First-principles data

Within r²SCAN, BaSrCaN<sub>2</sub> (P3m1) is found to have a net magnetic moment μ of 0.00 μB/atom.
GdRhBi (Pnma) was studied in r²SCAN, where its bulk modulus B<sub>0</sub> equals 103 GPa.
Within r²SCAN, CsBiF<sub>4</sub> (R-3m) is found to have a heat of formation of -2.73 eV/atom.
CsFe2O4 (I-4) was studied in r2SCAN+U, where its heat of formation equals -1.49 eV/atom.